Formula & Space group & System & Method & Remark & Result & experiment \\
\hline
tetragonal SrRuGe₃ & I4mm & Os_Ru defect, 1-in-5 replacement & WC & - & mean density of states in a window of roughly ±0.4 eV centred on EF 0.547 states/eV per atom & - \\
orthorhombic MnAl₃ & Fmmm & - & BLYP & - & mean density of states in a window of roughly ±0.4 eV centred on EF 0.410 states/eV per atom; spin polarization near the Fermi level 1.82 %; highest spin magnetic moment among all atomic sites 1.788 μ_B & - \\
WC-type ZrTe & - & P_Te defect, 1-in-18 replacement & DFT (r2SCAN) & - & mean density of states in a window of roughly ±0.4 eV centred on EF 0.292 states/eV per atom & - \\
rhombohedral PtAgF₆ & R3̄ & neutral Ag_Pt defect, simulation box of 32 atoms & hybrid DFT (HSE06) & - & mean density of states in a window of roughly ±0.4 eV centred on EF 0.247 states/eV per atom & - \\
cubic Sr₃LaFe₄O₁₂ & Im3̄m & neutral La_Sr defect, simulation box of 40 atoms & DFT (r2SCAN) & - & mean density of states in a window of roughly ±0.4 eV centred on EF 0.226 states/eV per atom; total spin moment ms of the cell 32.65 μ_B; highest spin magnetic moment among all atomic sites 3.437 μ_B & - \\
HfTiAl2 & P4/mmm & neutral Ti-on-Hf antisite, 32-atom cell & DFT-PBEsol & - & mean density of states in a window of roughly ±0.4 eV centred on EF 0.821 states/eV per atom & - \\
tetragonal YNiCuSi₂ & I4̄m2 & - & DFT (LDA) & - & mean density of states in a window of roughly ±0.4 eV centred on EF 0.414 states/eV per atom & - \\
rhombohedral Nb₂WMo₄ & R3m & vanadium at the Mo position (next to 4 Mo and 4 Nb), 1-in-16 replacement & r2SCAN+rVV10 & - & mean density of states in a window of roughly ±0.4 eV centred on EF 0.515 states/eV per atom & - \\
paramontroseite VO₂ & - & Ru_V defect, x_Ru = 25% & LAK & - & mean density of states in a window of roughly ±0.4 eV centred on EF 0.387 states/eV per atom; spin polarization near the Fermi level 43.84 %; total spin moment ms of the cell 3.867 μ_B; highest spin magnetic moment among all atomic sites 1.158 μ_B & - \\
cubic Ba₂NbMoO₆ & Fm3̄m & Ga_Mo defect, 1-in-4 replacement & hybrid DFT (HSE06) & - & mean density of states in a window of roughly ±0.4 eV centred on EF 0.005 states/eV per atom; total spin moment ms of the cell 9 μ_B; highest spin magnetic moment among all atomic sites 1.812 μ_B & - \\
trigonal Mg₃ZnAl₃Ge₂ & P31m & - & r2SCAN+SOC & - & mean density of states in a window of roughly ±0.4 eV centred on EF 0.262 states/eV per atom & - \\
monoclinic Fe₂SN₃ & Pm & - & DFT-PBEsol & - & mean density of states in a window of roughly ±0.4 eV centred on EF 0.552 states/eV per atom; spin polarization near the Fermi level 4.60 %; Hill-averaged shear modulus GH 165.5 GPa; polycrystalline Young's modulus (Hill) 401.7 GPa; highest Γ-point phonon frequency of the simulation cell 949.8 cm-1; highest spin magnetic moment among all atomic sites 0.657 μ_B & - \\
hexagonal Cu₆ZnGa & P6̄m2 & Au_Cu defect (site 1 of 2), 1-in-18 replacement & DFT-PBEsol & - & mean density of states in a window of roughly ±0.4 eV centred on EF 0.293 states/eV per atom & - \\
triclinic Hf₂Zr₃Se₇Te₃ & P1 & As_Se defect (site 4 of 7), 1-in-14 replacement & rVV10 & - & mean density of states in a window of roughly ±0.4 eV centred on EF 0.202 states/eV per atom & - \\
monoclinic Mn₂Pd₄InBi & C2/m & - & DFT (r2SCAN) & - & mean density of states in a window of roughly ±0.4 eV centred on EF 0.375 states/eV per atom; spin polarization near the Fermi level -13.12 %; highest spin magnetic moment among all atomic sites 4.349 μ_B & - \\
cubic MnCoSb & Fm3̄m & Si_Sb defect (site 1 of 2), 1-in-8 replacement & DFT (r2SCAN) & - & mean density of states in a window of roughly ±0.4 eV centred on EF 0.426 states/eV per atom; spin polarization near the Fermi level 14.35 %; total spin moment ms of the cell 34.85 μ_B; highest spin magnetic moment among all atomic sites 3.870 μ_B & - \\
V2Pt9Au & P4/mmm & - & AM05 & - & mean density of states in a window of roughly ±0.4 eV centred on EF 1.028 states/eV per atom; spin polarization near the Fermi level 21.26 %; highest spin magnetic moment among all atomic sites 0.469 μ_B & - \\
Ca5Pd2Ge & Fmmm & neutral Ca-on-Pd antisite (site 2 of 2), 32-atom cell & SCAN+rVV10 & - & mean density of states in a window of roughly ±0.4 eV centred on EF 0.556 states/eV per atom & - \\
monoclinic InAlS₂ & C2/m & - & DFT (r2SCAN) & - & mean density of states in a window of roughly ±0.4 eV centred on EF 0.057 states/eV per atom & - \\
Ti₂GaC MAX phase & - & Hf_Ti defect, 1-in-16 replacement & WC & - & mean density of states in a window of roughly ±0.4 eV centred on EF 0.386 states/eV per atom & - \\
orthorhombic CaAuZnGa₂ & Imm2 & neutral Ca_Ga defect (4-fold site), simulation box of 25 atoms & DFT-PBEsol & - & mean density of states in a window of roughly ±0.4 eV centred on EF 0.398 states/eV per atom & - \\
Ta3W13 & Amm2 & - & hybrid DFT (HSE06) & - & mean density of states in a window of roughly ±0.4 eV centred on EF 0.303 states/eV per atom & - \\
TiAgCu4 & F-43m & neutral Ag-on-Cu antisite, 24-atom cell & DFT (r2SCAN) & - & mean density of states in a window of roughly ±0.4 eV centred on EF 0.573 states/eV per atom & - \\
IrSn2 & Fm-3m & In substituting for Sn, 1 in 16 & hybrid DFT (HSE06) & - & mean density of states in a window of roughly ±0.4 eV centred on EF 0.356 states/eV per atom & - \\
tetragonal MgVGe & P4/nmm & neutral Vac_V defect, simulation box of 24 atoms & DFT (r2SCAN) & - & mean density of states in a window of roughly ±0.4 eV centred on EF 0.582 states/eV per atom & - \\
tetragonal TaPt₈ & I4/mmm & - & DFT (r2SCAN) & - & mean density of states in a window of roughly ±0.4 eV centred on EF 0.767 states/eV per atom & - \\
monoclinic Sc₃GeTe₂ & C2/c & Si_Ge defect, 1-in-6 replacement & DFT (LDA) & - & mean density of states in a window of roughly ±0.4 eV centred on EF 0.420 states/eV per atom & - \\
cubic Mn₄N & Pm3̄m & - & rev-vdW-DF2 & doubtful & mean density of states in a window of roughly ±0.4 eV centred on EF 0.969 states/eV per atom; spin polarization near the Fermi level 43.20 %; highest spin magnetic moment among all atomic sites 2.947 μ_B & ordered moment = 3.7 μB (for Mn, 300 K, corner Mn site, neutron diffraction) \\
monoclinic BaIn₃Bi₂ & C2/m & - & DFT-PBEsol & - & mean density of states in a window of roughly ±0.4 eV centred on EF 0.406 states/eV per atom; Hill-averaged shear modulus GH 11.23 GPa; polycrystalline Young's modulus (Hill) 28.94 GPa; Poisson's ratio (Voigt–Reuss–Hill average) 0.288; isotropic aggregate VP 2.180 km/s; transverse sound velocity vt of the polycrystalline aggregate 1.189 km/s & - \\
tetragonal Co₅Ni₄ & I4/mmm & Fe_Co defect (next to 8 Co and 4 Ni), 1-in-15 replacement & DFT (r2SCAN) & - & mean density of states in a window of roughly ±0.4 eV centred on EF 0.941 states/eV per atom; spin polarization near the Fermi level -71.75 %; total spin moment ms of the cell 36.97 μ_B; highest spin magnetic moment among all atomic sites 2.996 μ_B & - \\
trigonal TiNi₂Si₆ & P3̄m1 & - & DFT-PBEsol & - & mean density of states in a window of roughly ±0.4 eV centred on EF 0.378 states/eV per atom & - \\
monoclinic AgPtAu₂Al₄ & P2₁ & - & r2SCAN+SOC & - & mean density of states in a window of roughly ±0.4 eV centred on EF 0.169 states/eV per atom & - \\